{"compound": "Ga₃PAs₂", "space_group": "I4̄m2", "method": "LAK", "calculated direct gap Eg,dir [eV]": 1.476}
{"compound": "Ni₆MnFe₅", "space_group": "Immm", "method": "DFT-PBEsol", "calculated density [g cm⁻³]": 8.795, "mean distance to the closest neighbouring atom [Å]": 2.463, "lattice parameter a [Å]": 3.492, "unit cell dimension b [Å]": 7.074, "lattice parameter c [Å]": 10.49, "average nearest-neighbor distance at the 12-coordinate Mn site [Å]": 2.490}
{"compound": "Heusler FeCo₂Si", "system": "+3% uniaxial strain along [111], other dimensions held", "method": "PBEsol+DMFT", "long-time d-shell moment in the paramagnet (maximum over sites) [μ_B]": 2.517, "maximum equal-time d-shell moment [μ_B]": 2.723}
{"compound": "V₂SiAs₂S₂", "space_group": "P6̄m2", "method": "DFT-r2SCAN", "calculated density [g cm⁻³]": 4.612, "mean distance to the closest neighbouring atom [Å]": 2.390, "lattice parameter a [Å]": 3.668, "lattice parameter c [Å]": 10.63, "average distance from the As site to the atoms in its nearest-neighbour shell [Å]": 2.446}
{"compound": "SnInPS₆", "space_group": "R3", "method": "DFT-r2SCAN", "calculated density [g cm⁻³]": 4.038, "mean distance to the closest neighbouring atom [Å]": 2.324, "lattice parameter a [Å]": 6.172, "lattice parameter c [Å]": 17.09, "average nearest-neighbor distance at the 6-coordinate In site [Å]": 2.656}
{"compound": "BiOI", "system": "sheet, +0.75% biaxial strain in its plane", "method": "DFT-PBEsol", "hole eff. mass (directional harmonic avg.) [m₀]": 0.487, "energy relative to the unstrained structure [meV per atom]": 1.004, "avg. in-plane σ2D (tension > 0) [N/m]": 0.882}
{"compound": "Mo₆TaZr", "space_group": "Amm2", "method": "DFT-HSE06", "ΔHf [eV per atom]": -0.03}
{"compound": "AgSbF₄", "space_group": "Pmn2₁", "method": "HSE06@PBE", "calculated band gap Eg [eV]": 4.19}